1. β1-AlCu$_3$ (#225), (110) plane strained biaxially by +1.5%: DFT-HSE06 computed bandgap 0.00 eV
2. HgCaGe (#194): PET-OMat-S (machine-learned potential) frequency of the lowest Γ-point optical mode (negative values denote imaginary frequencies) -78.55 1/cm